Simulation summary

GeSiO₄ (space group Immm, No. 71) by SevenNet-0+D3(BJ) (machine-learned potential) -> heat of formation -2.24 eV/atom